{"compound": "tetragonal AuAgTi₄", "space_group": "P4/mmm", "method": "r2SCAN", "Im ε_inter at ħω = 3 eV": 12, "Im ε_inter at ħω = 5 eV": 6.4}